the second intermediate in Ge–Si bond cleavage of Ge(OH)3-SiH3 (SiGe cluster model) by HF in water (3 further explicit waters, etchant at 1 mol/L, associative path; at this point: with the bond broken and a new group on the center) was studied in B3LYP-D4/C-PCM, where its interatomic distance r(Ge-Si) for the bond to the departing group equals 3.876 Å, its interatomic distance between Ge and F in the new bond equals 1.762 Å and its angle of the new bond relative to the bond to the leaving group equals 102 °.
An O atom (in C5CrO5; bonded to C and Cr) of reacted Cr(CO)6 (split into C5CrO5 (on Al and Ru) and CO (on Al and Ru)) on bare RuAl (110) substrate (θ = 1.00 nm⁻²) was studied in r2SCAN+rVV10 (remark: other products may be lower), where its bonded O–C distance equals 1.22 Å, its bonded O–Cr distance equals 2.21 Å and its z − z(top heavy atom of the adsorbate-free surface) equals 2.7 Å.
Within DFT (r2SCAN), an In atom (bonded to 5 O; 3.11 Å from the defect) at interstitial H (charge -1; as a hydroxyl; nearest metals Zn at 2.6 Å, In at 2.8 Å, In at 2.9 Å, In at 3.1 Å and In at 3.1 Å) in In-Ga-Zn oxide (amorphous, 5:1:3 metal atomic ratio) (remark: such values missed their lab check, which had only other elements; a learned potential made the glass; metals trap two of the electrons, and in HSE06 such forms are almost never as stable as charge +1; includes a lasting rearrangement of the glass) is found to have a ¹¹⁵In NMR quadrupolar coupling parameter C_Q of 382 MHz and an electric-field-gradient (EFG) asymmetry η of 0.69.
An In atom (neighbours O at 2.10, 2.11, 2.14, 2.17, 2.21 and 2.34 Å; nearest metal Zn at 3.12 Å; 2.91 Å from the defect) at interstitial H (charge 0; as H on metal; nearest metals Zn at 1.8 Å, Zn at 1.9 Å, Zn at 2.4 Å, In at 2.6 Å and In at 2.9 Å) in amorphous In-Zn-O with In:Zn = 2:1 was studied in HSE06 on r2SCAN geometries (remark: a learned potential made the glass; the structure isn't a minimum in HSE06; this method's Ga and In couplings were 30 to 70% too small in two measured radicals; the isotropic part lacks core polarization; this form is never the stable one in HSE06), where its isotropic hyperfine parameter a for In-115 equals -44.6 MHz, its principal value of A(¹¹⁵In) with the smallest magnitude equals -43.5 MHz, its principal ¹¹⁵In hyperfine coupling constant of intermediate magnitude equals -44.1 MHz and its A_max(¹¹⁵In) (hyperfine principal value of largest magnitude) equals -46.3 MHz.
Within HSE06 on r2SCAN+rVV10 geometries, polar Pca2₁ ZrO2 with cation-site fractions of 12.5% Lu and 12.5% Nb (fully relaxed, one Zr24Lu4Nb4O64 SQS, lowest unconstrained polarization switching pathway found for 32 f.u.) is found to have a computed energy band gap (at the transition state) of 4.72 eV.
Within PBE0-D3(BJ)//ωB97X-D3(BJ), the gas-phase dissociative ionization e⁻ + Si(allyl)(OMe)3 → Si(OMe)3 + allyl⁺ + 2 e⁻ (remark: not checked against measurements) is found to have a minimum energy thermochemically required for the reaction at 0 K of 11.44 eV.
a Si vacancy near the interface of SiO2 on 4H-SiC(11-20) (0.7 Å into the 4H-SiC from interface 2, at a site bonded to 3 C + 1 O) was studied in TASK (remark: one site in one model; shallow levels aren't counted; the defect moves or rebonds away from this site; includes a wider rearrangement of the stack; probably a metastable form), where its trap charge state in equilibrium with EF at Ev of 4H-SiC equals 2 e and its q(EF = EC), 4H-SiC equals -2 e.
Within r2SCAN+rVV10, the etch step *WOCl2 + *Cl → WOCl3(g) (the W is an adatom, and takes Cl from the terrace) on W(110) with 0.9 Cl per nm² on its terrace (1.13 nm² cell) (remark: not checked against measurements; the open-shell product is less sure) is found to have a reaction energy including product desorption of 5.98 eV, a reaction energy of the product desorption step of 5.00 eV and a desorption energy of the gaseous product relative to its most stable adsorbed state found of 5.21 eV.
An O atom (bonded to 1 Ga and 2 Zn; 2.01 Å from the defect) at interstitial H (charge -1; as a hydroxyl; nearest metals Zn at 2.5 Å, Zn at 2.6 Å, Zn at 2.7 Å, Ga at 2.8 Å and Ga at 2.8 Å) in In-Ga-Zn oxide (amorphous, 1:3:6 metal atomic ratio) was studied in DFT (r2SCAN) (remark: such values missed their lab check; a learned potential made the glass; metals trap two of the electrons, and in HSE06 such forms are almost never as stable as charge +1), where its C_Q(¹⁷O) equals 5.06 MHz and its electric-field-gradient (EFG) asymmetry η equals 0.62.
The etch step CHF3(g) → CHF2 (on 2 Co) + F (on 3 Co) (CHF3 breaking its C-F bond) on bare Co(0001) (0.84 nm² cell) was studied in rev-vdW-DF2//r2SCAN+rVV10 (remark: not checked against measurements), where its adsorption energy E_ads prior to reaction, with negative values for exothermic adsorption equals -0.15 eV and its reaction energy relative to the separated reactants equals -0.35 eV.
Within r2SCAN with a full core hole, an O atom (neighbours In at 2.04 Å (which has 5 O), In at 2.08 Å (6 O), In at 2.09 Å (5 O)) in In-Ga-Zn oxide (amorphous, 10:1:1 metal atomic ratio) (pristine, quenched model 4, 1 eV broadening, energies calibrated against the measured ZnO peak) (remark: such values missed their lab check; a learned potential made the glass) is found to have an O K-edge absorption onset at a cross section of 0.25 Mb of 531.39 eV, a center of mass of the O K-edge XAS spectrum between 528 and 548 eV of 538.75 eV, an energy position of peak 1 of 5 in the O K-edge X-ray absorption near-edge structure of 533.1 eV, an absorption peak position E_peak at the O K edge (peak 2 of 5) of 535.2 eV, an energy of the 3rd of 5 absorption maxima at the oxygen K edge of 538.4 eV and a location of the 4th of 5 maxima in the O K-edge absorption cross-section of 540.8 eV.
Within transition-state theory on rev-vdW-DF2//r2SCAN+rVV10, RuO4 adsorbed on a full inhibitor layer of 1,2,4-triazole (bound by triazole + OH* → C2H2N3* + H2O; 3.4 per nm²), less one molecule per cell, on amorphous SiO2 surface bearing 4.1 OH groups per nm² (1.45 nm² of surface per supercell) (remark: not checked against measurements; one patch of a glass that a learned potential made; the slab has a lower form; with estimated vibrations) is found to have an activation energy for molecular desorption from the Arrhenius equation at 250 °C of 0.28 eV, a decadic logarithm of the molecular desorption rate constant in s⁻¹ at 150 °C of 12.0, a decadic logarithm of the molecular desorption rate constant in s⁻¹ at 250 °C of 12.7 and a decadic logarithm of the molecular desorption rate constant in s⁻¹ at 350 °C of 13.1.
The Si_i defect in 4H-SiC (4H polytype, charge -1, spin 1/2, about C1 symmetry, nucleus: C with 4 Si at 1.87 to 1.92 Å, 2.66 Å from the atom with the most spin) was studied in PBEsol on HSE06 geometries (remark: this charge is never the stable one), where its isotropic ¹³C hyperfine coupling constant equals 24.6 MHz, its anisotropic ¹³C HFC A_aniso (A∥ = A_iso + 2A_aniso) equals 3.36 MHz and its Voronoi spin population of the atom equals 0.044 electrons.
Within RPBE//rev-vdW-DF2, Zr(CH3NCH2)(N(CH3)2)2Cp adsorbed on Si-terminated ZrSi2(021) (axes c < a < b) (remark: the same calculation in rev-vdW-DF2 missed its lab check) is found to have an E_form using solid Zr and CH4, NH3 and H2 gases as references of 12.15 eV.
Within harmonic transition-state theory on RPBE//rev-vdW-DF2, the reaction acac* + HCOOH* → Hacac* + HCOO* on Ru(10-11) (Hacac: acetylacetone (enol), acac: acetylacetonate) is found to have a base-10 logarithm of the per-site forward rate constant in s⁻¹ at 200 °C and unit coverages of 13.0, a base-10 logarithm of the per-site forward rate constant in s⁻¹ at 300 °C and unit coverages of 13.1, a base-10 logarithm of the per-site forward rate constant in s⁻¹ at 400 °C and unit coverages of 13.1 and a log10 of the reverse rate constant in s⁻¹ at 300 °C, per site at unit coverages of 7.1.
Within r2SCAN+rVV10, an MFM capacitor at 0 V (ferroelectric: tetragonal P4mm BaTiO3 (001), both electrodes: Pt (001)) (17 cation planes thick, ending in TiO2, at -3% biaxial strain, fcc Pt strained to fit the film, abrupt single-domain model, at the interface that the polarization points away from) (remark: not checked against measurements) is found to have a height of the first electrode layer above the film's outermost cations of 2.25 Å, a buckling of the interfacial electrode plane of 0.00 Å, an area-normalized Bader charge of the adjacent half-electrode of 0.81 e/nm², a ⟨q_Bader⟩ of the film's outermost O atoms of -1.14 e and a Δz_max of the film's O beyond its outermost cations of 0.12 Å.
Within DFT (r2SCAN), interstitial O in InAl7N8 in Cm (an ordered alloy) is found to have an oxygen Bader net charge at a total defect charge of +1 of -1.06 e, an oxygen Bader net charge at a total defect charge of 0 of -1.19 e and an oxygen Bader net charge at a total defect charge of -2 of -1.75 e.
Within hybrid DFT (HSE06), near-interface oxygen vacancy in a-HfO2/a-In3GaZn2O8 (d = 1.2 Å from interface 2 into a-HfO2, local coordination 3 × Hf) (remark: one site in one model; shallow levels aren't counted; the defect moves or rebonds away from this site; a lower structure may be missing) is found to have a stable charge state q for any EF in the a-In3GaZn2O8 gap of 2 e.
Within rev-vdW-DF2//r2SCAN+rVV10, the reaction AlMe3 → AlMe2* + Me* (AlMe3 = trimethylaluminium) at a full inhibitor layer of (dimethylamino)trimethylsilane (bound by SiMe3(NMe2) + H* → SiC3H9* + C2H7N; 2.7 per nm²) on amorphous Al2O3 surface bearing 7.2 OH groups per nm² (1.11 nm² of surface per supercell) (remark: not checked against measurements; one patch of a glass that a learned potential made; the slab has a lower form) is found to have a ΔE, separated reactants → adsorbed products of 0.29 eV.
A Br atom (bonded to Ti, and to Cu of the surface; one of 2 alike) of intact adsorbed TiBr4 on bare (111)-oriented copper surface (θ = 1.14 nm⁻²) was studied in PBEsol ΔSCF on r2SCAN+rVV10 geometries (remark: not checked against measurements), where its Br 3d5/2 binding energy plus the adsorbate-free surface's work function minus the 3d5/2 binding energy of Br bonded to Ti in gaseous TiBr4 equals -2.22 eV.
rutile TiO2 with 2 In for Ti and 1 O vacancy in 12 formula units (lowest arrangement found, stress-free, space group Pm, the ideal rutile cell's axes a ≤ b) was studied in PBEsol on r2SCAN+rVV10 geometries (remark: not checked against measurements; the rutile cell can't hold a distortion that may lower it), where its average BEC of In along a equals 3.66 e, its average Born dynamical charge of In along b equals 3.66 e, its average dynamical effective charge of indium in the c direction equals 4.09 e, its average BEC of Ti along a equals 5.56 e, its average Born dynamical charge of Ti along b equals 5.56 e and its average dynamical effective charge of titanium in the c direction equals 6.41 e.
the gas-phase protolysis MoCl4 + (CH3)3CNH2 → Mo((CH3)3CNH)Cl3 + HCl was studied in PBE0-D3(BJ)//ωB97X-D3(BJ) (remark: the same calculation in ωB97M-V missed its lab check on activation energies), where its enthalpic barrier at 298 K from infinitely separated reactants along the triplet reaction path equals 23.7 kJ/mol.
An O vacancy holding two H (charge +1; as H2; the missing O was bonded to 1 In, 1 Ga and 1 Zn; nearest metals In at 2.1 Å, Zn at 2.4 Å, Zn at 2.9 Å, Ga at 3.0 Å and Ga at 3.2 Å) in amorphous InGaZnO4 (cooled at 3 K/ps) was studied in hybrid DFT (HSE06) (remark: not checked against measurements; a learned potential made the glass; it may ionize in a larger cell), where its energy measured from the midpoint of the two neighbouring charge states' energies (never thermodynamically stable if positive) equals 1.01 eV.
A Ti atom (bonded to 4 Br) of gaseous titanium tetrabromide (TiBr4) (molecule in vacuo) was studied in r2SCAN on r2SCAN+rVV10 geometries, where its ground-state QTAIM charge of Ti equals 1.83 e and its Ti Bader charge (core-hole state, incl. hole charge) equals 1.53 e.